Calculated properties

[Ge(C4H4O6)(OH)2(H2O)] species in an aqueous medium, trigonal bipyramidal, singlet, ligand bound by 1 alcohol O and 1 carboxyl O, protonated at alcohol O and carboxyl O; ligand, in any protonation state: L-tartrate; B3LYP-D4/C-PCM with 12 explicit outer waters; mean bond length from Ge to the ligand's alcohol O: 1.803 Å; average distance from germanium to the coordinated carboxyl oxygen: 1.935 angstrom; average Ge–O(hydroxide) bond length: 1.785 angstrom; mean Ge–O(water) bond distance: 1.975 angstrom; nHB donated to outer-shell waters: 4; nHB accepted from outer-shell waters: 7